A Hf atom (in C2H6HfO2; bonded to 2 O, and to 3 O of the surface) of the adsorbed product of the step O-H* + O-Hf(OMe)3* → (O)2Hf(OMe)2* + MeOH (earlier: Hf(OMe)4 monomer binds at O-H and loses OMe as MeOH) on hydroxylated monoclinic HfO2(-111), with 2.3 terminal OH and 2.3 bridging OH per nm² (coverage 0.76 per nm²) was studied in r2SCAN ΔSCF on r2SCAN+rVV10 geometries (remark: its lab check passed, but had no case like this; its calibration, in a metal, may not carry over; the product may have lower forms; less sure for a transition metal in a compound), where its core-level Hf 4f7/2 binding energy (from the vacuum level of the adsorbate-free surface, calibrated to one measured line) equals 21.09 eV.

Hf substituting for one Rh atom in the outermost plane of stepped Rh(211) was studied in r2SCAN+rVV10 on rescaled rev-vdW-DF2 geometries (remark: the same calculation in rev-vdW-DF2 missed its lab check on pure metals; the slab may have a lower magnetic state), where its substitution energy (Hf taken from solid Hf, Rh returned to solid Rh) equals -2.67 eV and its segregation energy (from the like site 4.5 Å deep, negative if this site is favored) equals -0.29 eV.

Within RPBE//rev-vdW-DF2, an adlayer of atomic P on Si-terminated CoSi2(111) (1.12 nm² cell) (remark: not checked against measurements) is found to have a mean formation energy per adsorbate (16.1 per nm², against PH3(g) and H2(g)) of -0.08 eV.

Within ωB97M-V//ωB97X-D3(BJ), the gas-phase dissociation GaH3(CO) → GaH3 + CO (remark: not checked against measurements) is found to have a bond dissociation energy at 0 K of 0.27 eV.

Within r2SCAN+rVV10, polar orthorhombic Hf0.5Zr0.5O2 whose cation sites are 6.25% Al and 3.12% Ge, with 1.56% of the O sites vacant to compensate (zero stress, single Zr15Hf14Al2GeO63 SQS, lowest-energy unconstrained switching path found, 32 f.u. reversed) is found to have a volume per cation site (at the transition state) of 33.29 Å³ and a calculated band gap (at the transition state) of 4.03 eV.

Within transition-state theory on r2SCAN+rVV10, the reaction MeSH → CH3S* + H* (MeSH = methanethiol) on bare Ru(0001) (1.01 nm² cell, gas at 10 Pa) (remark: this method missed its lab check on sticking probabilities; with estimated vibrations) is found to have a log10 of the prefactor of the reaction from the adsorbed state in s⁻¹ (250 °C) of 12.5 and a log10 of the rate constant of the reaction from the adsorbed state in s⁻¹ (250 °C) of 11.3.

Within HSE06-D3(BJ)//r2SCAN+rVV10 with a ωB97M-V cluster correction, the etch step (*Ge)(*Si)SiCl2 → the surface without it + SiCl2(g) (SiCl2 leaving; once the site has reacted with 1 HCl) on Si0.5Ge0.5(100)-(2×1), with one Cl on each dimer atom (1.22 nm² cell) (remark: r2SCAN+rVV10 missed its lab check on desorption; includes the strain of a crowded layer; one random arrangement of the alloy) is found to have a reaction energy (to the separated products) of 3.02 eV.

titanium diantimonide (No. 140) (DFT-r2SCAN optimised crystal structure) was studied in HSE06 + Boltzmann transport with a constant mean free path (remark: not checked against measurements), where its transverse orbital magnetoresistance Δρ/ρ (averaged over three axes, with field times mean free path at 100 T nm) equals 2.6 %, its transverse orbital magnetoresistance Δρ/ρ (averaged over three axes, with field times mean free path at 1000 T nm) equals 97 %, its longitudinal orbital magnetoresistance Δρ/ρ (averaged over three axes, with field times mean free path at 100 T nm) equals 2.3 % and its longitudinal orbital magnetoresistance Δρ/ρ (averaged over three axes, with field times mean free path at 1000 T nm) equals 40 %.

polar o-ZrO2 with 6.25% of the cations replaced by Al and 1.56% of the O sites left vacant as compensation (film orientation (001), +1% biaxial strain, Zr30Al2O63 simulation cell, one quasi-random structure) was studied in r2SCAN+rVV10 (remark: not checked against measurements), where its mean static permittivity (at fixed strain) equals 29.3, its static permittivity normal to the film (at fixed strain) equals 36.4, its mean optical permittivity equals 4.93, its static permittivity along the long axis a (at fixed strain) equals 21.2, its static permittivity along b (at fixed strain) equals 30.4 and its static permittivity along the polar axis c (at fixed strain) equals 36.4.

Within rev-vdW-DF2, MoHCp(CO)2 adsorbed on Mo(110) (remark: this method missed its lab check; some starts fell apart, so it may be short-lived) is found to have a formation energy (against Mo(s), CH4(g), H2O(g) and H2(g)) of 4.52 eV.

gaseous Mo(NtBu)2Br2 (name: dibromobis(tert-butylimido)molybdenum) was studied in binary-encounter-Bethe (BEB) theory on Hartree-Fock orbitals with an ωB97M-V threshold (remark: not checked against measurements; Hartree-Fock's electronic state may differ from DFT's), where its electron-impact ionization rate coefficient (Maxwellian electrons, kT = 2 eV) equals 9e-16 m³/s, its electron-impact ionization rate coefficient (Maxwellian electrons, kT = 3 eV) equals 7.1e-15 m³/s, its electron-impact ionization rate coefficient (Maxwellian electrons, kT = 5 eV) equals 4.6e-14 m³/s and its electron-impact ionization rate coefficient (Maxwellian electrons, kT = 10 eV) equals 2.4e-13 m³/s.

Within harmonic transition-state theory on optB88-vdW//rev-vdW-DF2, the surface step Ta(CH3O)2* + H* ⟶ Ta(CH3O)* + CH3OH* on Al3Ta(110) terminated by Al (remark: the same calculation in rev-vdW-DF2 missed its lab check on barriers; the saddle is only one stage's, and another may be higher; DFT didn't follow the whole path) is found to have a log10 of the forward rate constant in s⁻¹ (200 °C, per site at unit coverages) of -3.9, a log10 of the forward rate constant in s⁻¹ (300 °C, per site at unit coverages) of -0.8, a log10 of the forward rate constant in s⁻¹ (400 °C, per site at unit coverages) of 1.4 and a log10 of the backward rate constant in s⁻¹ (300 °C, per site at unit coverages) of 9.6.

gaseous AlMe(OSiH3)⁺ (singlet, cation of: methyl(siloxo)aluminium) was studied in ωB97X-D3(BJ), where its zero-point energy equals 1.812 eV.

an isolated Y⁰–Sb⁰ atom pair (lowest-energy electronic solution found, vs. two non-interacting atoms) was studied in scalar-relativistic LDA (remark: not checked against measurements), where its interaction energy (0.3 Å apart) equals 11563.1 eV, its interaction energy (0.35 Å apart) equals 7933.7 eV, its interaction energy (0.4 Å apart) equals 5461.5 eV, its interaction energy (0.45 Å apart) equals 3882.1 eV, its interaction energy (0.5 Å apart) equals 2863.1 eV and its interaction energy (0.6 Å apart) equals 1658.5 eV.

Within binary-encounter-Bethe (BEB) theory on Hartree-Fock orbitals with an ωB97M-V threshold, gaseous InEt (name: ethylindium) (remark: not checked against measurements) is found to have a total electron-impact ionization cross section at 8 eV of 0.269 Å², a total electron-impact ionization cross section at 10 eV of 0.981 Å², a total electron-impact ionization cross section at 12 eV of 1.63 Å², a total electron-impact ionization cross section at 15 eV of 2.90 Å², a total electron-impact ionization cross section at 20 eV of 5.14 Å² and a total electron-impact ionization cross section at 30 eV of 7.96 Å².

Within B2GP-PLYP-D3(BJ)//ωB97X-D3(BJ), gaseous V(OH)3⁻ (quartet, anion of: trihydroxovanadium) (remark: the doublet is spin-contaminated, so the true gap may differ much) is found to have an electronic energy of the doublet relative to the quartet of 0.47 eV.

Within HSE06 hybrid DFT, the vacancy–Si complex (V_Al–Si_Al) in α-aluminium oxide (charge +1, spin 3/2, about C3 symmetry, nucleus: Al with 6 O at 1.80 to 2.07 Å, 1.94 Å from the atom with the most spin, mean of 3 alike) (remark: the ground state is unsure; the isotropic part lacks core polarization) is found to have an isotropic ²⁷Al hyperfine coupling a of -5.47 MHz and an axial ²⁷Al hyperfine coupling b (A∥ = a + 2b) of 0.47 MHz.

Within harmonic transition-state theory on rev-vdW-DF2, the reaction Ir(EtCp)(cod)* → Ir(cyclo[CCH2CH2CHCHCH2CH2CH])(EtCp)* + H* on Ir(211) (cod: 1,5-cyclooctadiene) (remark: this method missed its lab check on barriers) is found to have a log10 of the forward rate constant in s⁻¹ (200 °C) of 11.9, a log10 of the forward rate constant in s⁻¹ (300 °C) of 12.2, a log10 of the forward rate constant in s⁻¹ (400 °C) of 12.4, a log10 of the backward rate constant in s⁻¹ (300 °C, per site at unit coverages) of -3.3 and a log10 of the reaction probability per collision from the gas (300 °C) of 0.0.

Within DFT (PBEsol), monoclinic (P21/c) Hf0.5Zr0.5O2 with Ga on 6.25% of the cation sites and compensating vacancies on 1.56% of the O sites (clamped to the polar phase's (001) plane at 0% biaxial strain, in its own lowest orientation, one quasi-random Hf15Zr15Ga2O63 cell) (remark: not checked against measurements) is found to have a shortest edge of the pseudocubic cell of 5.023 Å, a middle edge of the pseudocubic cell of 5.235 Å and a longest edge of the pseudocubic cell of 5.272 Å.

Within r2SCAN meta-GGA, an O atom (bonded to 1 In and 2 Ga; 2.07 Å from the defect) at interstitial H (charge +1; as a hydroxyl; nearest metals In at 2.6 Å, In at 2.7 Å, Ga at 2.9 Å, In at 3.0 Å and Ga at 3.1 Å) in amorphous In-Ga-Zn oxide (In:Ga:Zn = 3:1:2) (remark: such values missed their lab check; a learned potential made the glass) is found to have a quadrupole coupling C_Q of ¹⁷O of 4.35 MHz and a field-gradient asymmetry η of 0.20.

gaseous BiH2⁻ (anion of: bismuth dihydride) was studied in ωB97M-V//ωB97X-D3(BJ), where its ground-state spin multiplicity equals 1.

Within HSE06 + transition-state theory with a kT/h prefactor, regular Al-O bond near the a-Al2O3/a-SiO2 interface (0.6 Å into the amorphous Al2O3 from interface 1, total charge 0, reaction: Al-O + H2 → Al-H + H-O) (remark: one path at one site in one model; not checked against measurements) is found to have a log10 of the zero-point-corrected forward rate per second (at 125 °C) of -11.3, a log10 of the zero-point-corrected forward rate per second (at 400 °C) of -1.2, a log10 of the zero-point-corrected reverse rate per second (at 125 °C) of 4.9 and a log10 of the zero-point-corrected reverse rate per second (at 400 °C) of 8.4.

atomic H adsorbed on hydroxylated hexagonal La2O3(0001), with 10.0 OH per nm² (surface concentration 0.83E14 cm-2) was studied in rev-vdW-DF2//r2SCAN+rVV10 (remark: not checked against measurements; a self-trapped state could be lower; distant slab atoms move, so it may depend on the cell's size; one of several forms of this termination; the surface is metastable, as it has a lower form), where its adsorption energy (negative if bound) equals -1.24 eV and its adsorption energy (against half a free H2 molecule) equals 1.19 eV.

HF on a Si(100)-(2×1) slab whose dimer atoms each carry one F (adsorbed without dissociation, 0.85/nm²) was studied in RPA+rSE@PBEsol//r2SCAN+rVV10 (remark: not checked against measurements), where its adsorption energy (negative if bound) equals -0.38 eV.